Compound	Space group	Case	Method	Work function [eV]
orthorhombic C1 Ge1 V3	Cmcm	(010) facet, outermost layer Ge, subsurface Ge	DFT-r2SCAN	4.96
half-Heusler HfRuSb	-	(100) facet, outermost layer Ru, subsurface HfSb	DFT-r2SCAN	3.79
tetragonal Ge1 Ni8	I4/mmm	(100) facet, outermost layer 3 Ni, subsurface 3 Ni	DFT-r2SCAN	4.40
TiNb4S8	P63/mmc	(0001) surface, ending in 4 S over 4 Nb	DFT-r2SCAN	6.15
orthorhombic Cu1 La1 Si3 Y1	Fmmm	(010) facet, outermost layer CuSi3, subsurface LaY	DFT-r2SCAN	5.00
tetragonal Al8 Cu4 Np1	I4/mmm	(100) facet, outermost layer NpAl4, subsurface Al	DFT-r2SCAN	4.02
tetragonal Dy1 Pd2 Si2	I4/mmm	(101) facet, outermost layer Dy, subsurface Pd	DFT-r2SCAN	2.57
La2GeS	I41/amd	(001) surface, ending in La2GeS over La2GeS	r2SCAN+rVV10	3.30
tetragonal Ca1 Rh2 Sn2	P4/nmm	(101) facet, outermost layer RhSn, subsurface RhSn and RhSn	DFT-r2SCAN	4.58
orthorhombic Mo1 N2 Zr1	Pnma	(001) facet, outermost layer Mo, subsurface 2 N	DFT-r2SCAN	3.82
hexagonal Ca1 Ni2 Si1	P63/mmc	(10-11) facet, outermost layer Si, subsurface Ni	DFT-r2SCAN	4.16
B20 PtGa	-	(210) facet, outermost layer PtGa, subsurface PtGa and PtGa	DFT-r2SCAN	4.85
tetragonal ordered Mg1.5Zn0.5In	P4/mmm	(001) facet, outermost layer In, subsurface Mg	DFT-r2SCAN	4.28
tetragonal Ni1 Pd2 Zn3	P4/mmm	(001) facet, outermost layer Pd, subsurface Zn and Pd	DFT-r2SCAN	4.84
tetragonal In1 Ir4 Sb3 Sr2	P-4m2	(101) facet, outermost layer 2 Sr, subsurface IrIn	DFT-r2SCAN	2.22
orthorhombic Co1 Ni3	Pmmm	(001) facet, outermost layer half a plane of Ni, subsurface Ni and Co	DFT-r2SCAN	4.55
orthorhombic Au1 La2	Pnma	(101) facet, outermost layer La, subsurface La	DFT-r2SCAN	2.74
orthorhombic In2 La1 Rh1	Cmcm	(112) facet, outermost layer In, subsurface Rh	DFT-r2SCAN	3.74
monoclinic B2 Ni3 Zn1	C2/m	(20-1) facet, outermost layer B, subsurface Ni	DFT-r2SCAN	4.94
hexagonal Fe6 P4 Zr1	P-6m2	(0001) facet, outermost layer ZrFe3P, subsurface Fe3P3	DFT-r2SCAN	4.16
rhombohedral C4 Hf3 Ta1	R-3m	(01-12) facet, outermost layer half a plane of C, subsurface half a plane of Hf, half a plane of C and HfTa	DFT-r2SCAN	4.63
thiospinel CuIr2S4	Fd-3m	(111) surface, ending in half a plane of Ir over Cu	DFT-r2SCAN	4.91
orthorhombic Al2 Ge1 La2	Cmcm	(010) facet, outermost layer La, subsurface Ge	DFT-r2SCAN	2.16
tetragonal La1 Pt2 Si2	P4/nmm	(001) facet, outermost layer La, subsurface Pt	DFT-r2SCAN	2.53